DFT results

- Na2SnBi in Pbcm, element: Na: DFT (r2SCAN) mean Na 1s core-level shift due to screening 0.49 eV